Simulation summary

## Cr2Ta [Fd-3m], substitutional Zr on the Cr site, 1 in 16
DFT (LDA) results
density of states N(E) averaged over approximately EF ± 0.4 eV: 1.001 states/eV per atom

## Cu2Ru10WMo3 [Imm2]
DFT (r2SCAN) results
density of states N(E) averaged over approximately EF ± 0.4 eV: 0.744 states/eV per atom
mixing enthalpy with respect to Amm2 W2Ru5Cu and Amm2 Mo2Ru5Cu: -0.133 meV/atom